Within r2SCAN+U, Li2NiO3 [Fddd] is found to have a net magnetization of 0.0 μB per atom.

Zr2SnO5 [P2_1/c] was studied in DFT (r2SCAN), where its net magnetization equals 0.0 μB per atom.

RbPb2I2Br3 [I-42m] was studied in vdW-DF3-opt2, where its net magnetization equals 0.0 μB per atom.

PdCu3 [P63/mmc] was studied in DFT (r2SCAN), where its net magnetization equals 0.0 μB per atom.

Within DFT (PBEsol), HfNbC2 [R-3m] is found to have a net magnetization of 0.0 μB per atom.

Bi3Zr2Te4 [P-3] was studied in r2SCAN+rVV10, where its net magnetization equals 0.0 μB per atom.

Within rev-vdW-DF2, Cs3Li2GeAsP2 [Cm] is found to have a net magnetization of 0.0 μB per atom.

Ag3ScSb2S6 [R3] was studied in r2SCAN+rVV10, where its net magnetization equals 0.0 μB per atom.